| compound | symmetry | system | theory | result |
|---|---|---|---|---|
| strontium titanium vanadium oxide (SrTiV2O8) | P-3m1 | initialized in the P-3 phase | DFT-HSE06 | calculated smallest direct gap 3.809 eV; energy relative to the P-3m1 structure 0.00 meV/atom |
| ordered Rb0.5Na0.5BiTi2O6 | Amm2 | - | mBEEF | calculated smallest direct gap 3.059 eV |